{"compound": "monoclinic (P21/c) HfO2 with Sr on 3.12% of the cation sites and compensating vacancies on 1.56% of the O sites", "system": "clamped to the polar phase's (001) plane at -2% biaxial strain, in its own lowest orientation, one quasi-random Hf31SrO63 cell", "method": "r2SCAN+rVV10", "remark": "not checked against measurements", "energy relative to the polar orthorhombic Pca2_1 film [meV per formula unit]": -21.3}
{"compound": "polar orthorhombic (Pca21) ZrO2 with Ge on 6.25% of the cation sites", "system": "clamped to the polar phase's (111) plane at +1% biaxial strain, in its own lowest orientation, one quasi-random Zr30Ge2O64 cell", "method": "DFT-PBEsol", "remark": "not checked against measurements", "energy relative to the polar orthorhombic Pca2_1 film [meV per formula unit]": 0.0}
{"compound": "antipolar orthorhombic Pbca ZrO2 with an aluminum cation fraction of 6.25% and a compensating oxygen-vacancy concentration of 1.56% of O sites", "system": "epitaxial constraint: polar phase (111), biaxial strain 0%, orientation of lowest energy for this phase, 1 SQS, Zr30Al2O63", "method": "DFT-r2SCAN", "remark": "not checked against measurements", "energy relative to the polar orthorhombic Pca2_1 film [meV per formula unit]": 15.2}
{"compound": "t-HfO2 (space group P42/nmc) with uncompensated vacancies on 1.56% of the O sublattice", "system": "lattice-matched to the (001) plane of the polar phase at -2% biaxial strain, in its own lowest-energy orientation, Hf32O63 supercell", "method": "DFT-PBEsol", "remark": "the same calculation in r2SCAN+rVV10 missed its lab check", "energy relative to the polar orthorhombic Pca2_1 film [meV per formula unit]": 65.1}
{"compound": "tetragonal polymorph of HfO2 (P42/nmc) with titanium replacing 6.25% of the host cations", "system": "epitaxial constraint: polar phase (111), biaxial strain +1%, orientation of lowest energy for this phase, 1 SQS, Hf30Ti2O64", "method": "HSE06 on r2SCAN+rVV10 geometries", "remark": "the same calculation in r2SCAN+rVV10 missed its lab check; the tetragonal cell is distorted, and is tetragonal only on average", "energy relative to the polar orthorhombic Pca2_1 film [meV per formula unit]": 49.7}
{"compound": "polar orthorhombic ZrO2 (space group 29) with cation-site Gd at 6.25% and compensating O vacancies on 1.56% of the O sublattice", "system": "epitaxial constraint: polar phase (001), biaxial strain +2%, orientation of lowest energy for this phase, 1 SQS, Zr30Gd2O63", "method": "HSE06 on r2SCAN+rVV10 geometries", "remark": "not checked against measurements", "energy relative to the polar orthorhombic Pca2_1 film [meV per formula unit]": -14.7}
{"compound": "antipolar orthorhombic Pbca ZrO2 with a calcium cation fraction of 3.12% and a compensating oxygen-vacancy concentration of 1.56% of O sites", "system": "epitaxial constraint: polar phase (111), biaxial strain 0%, orientation of lowest energy for this phase, 1 SQS, Zr31CaO63", "method": "HSE06 on r2SCAN+rVV10 geometries", "remark": "not checked against measurements", "energy relative to the polar orthorhombic Pca2_1 film [meV per formula unit]": -5.1}
{"compound": "tetragonal (P42/nmc) HfO2:Ba with Ba at a cation-site fraction of 3.12% and compensating V_O at an O-site fraction of 1.56%", "system": "epitaxial constraint: polar phase (111), biaxial strain +3%, orientation of lowest energy for this phase, 1 SQS, Hf31BaO63", "method": "r2SCAN+rVV10", "remark": "this method missed its lab check; the tetragonal cell is distorted, and is tetragonal only on average", "energy relative to the polar orthorhombic Pca2_1 film [meV per formula unit]": 17.8}
{"compound": "polar orthorhombic (Pca21) Hf0.5Zr0.5O2 with Ca on 3.12% of the cation sites and compensating vacancies on 1.56% of the O sites", "system": "clamped to the polar phase's (001) plane at +2% biaxial strain, in its own lowest orientation, one quasi-random Zr16Hf15CaO63 cell", "method": "DFT-PBEsol", "remark": "not checked against measurements", "energy relative to the polar orthorhombic Pca2_1 film [meV per formula unit]": -14.1}
{"compound": "t-phase ZrO2 (space group P42/nmc)", "system": "+1% biaxial strain relative to the polar phase's (001) plane, lowest-energy orientation for this phase", "method": "DFT (LDA)", "remark": "the same calculation in r2SCAN+rVV10 missed its lab check", "energy relative to the polar orthorhombic Pca2_1 film [meV per formula unit]": 32.8}
{"compound": "orthorhombic Hf0.5Zr0.5O2 (space group Pbca, antipolar)", "system": "epitaxial constraint: polar phase (111), biaxial strain +2%, orientation of lowest energy for this phase, 1 SQS, Hf16Zr16O64", "method": "DFT (LDA)", "remark": "not checked against measurements", "energy relative to the polar orthorhombic Pca2_1 film [meV per formula unit]": -7.3}
{"compound": "tetragonal (P42/nmc) Hf0.5Zr0.5O2 with Ge on 6.25% of the cation sites", "system": "clamped to the polar phase's (001) plane at -1% biaxial strain, in its own lowest orientation, one quasi-random Hf15Zr15Ge2O64 cell", "method": "r2SCAN+rVV10", "remark": "this method missed its lab check", "energy relative to the polar orthorhombic Pca2_1 film [meV per formula unit]": 6.2}
{"compound": "antipolar orthorhombic Pbca Hf0.5Zr0.5O2 with a magnesium cation fraction of 3.12% and a compensating oxygen-vacancy concentration of 1.56% of O sites", "system": "epitaxial constraint: polar phase (001), biaxial strain 0%, orientation of lowest energy for this phase, 1 SQS, Zr16Hf15MgO63", "method": "DFT-PBEsol", "remark": "not checked against measurements", "energy relative to the polar orthorhombic Pca2_1 film [meV per formula unit]": -9.6}
{"compound": "antipolar orthorhombic Pbca ZrO2 with a scandium cation fraction of 6.25% and a compensating oxygen-vacancy concentration of 1.56% of O sites", "system": "epitaxial constraint: polar phase (111), biaxial strain +2%, orientation of lowest energy for this phase, 1 SQS, Zr30Sc2O63", "method": "DFT-PBEsol", "remark": "not checked against measurements", "energy relative to the polar orthorhombic Pca2_1 film [meV per formula unit]": -0.2}
{"compound": "antipolar Pbca phase of Hf0.5Zr0.5O2 with 6.25% Ti substitution on the cation sublattice", "system": "epitaxial constraint: polar phase (111), biaxial strain +3%, orientation of lowest energy for this phase, 1 SQS, Hf15Zr15Ti2O64", "method": "DFT (LDA)", "remark": "not checked against measurements", "energy relative to the polar orthorhombic Pca2_1 film [meV per formula unit]": 10.0}
{"compound": "polar orthorhombic (Pca21) ZrO2 with Ba on 3.12% of the cation sites and compensating vacancies on 1.56% of the O sites", "system": "clamped to the polar phase's (001) plane at -3% biaxial strain, in its own lowest orientation, one quasi-random Zr31BaO63 cell", "method": "DFT-PBEsol", "remark": "not checked against measurements", "energy relative to the polar orthorhombic Pca2_1 film [meV per formula unit]": -57.3}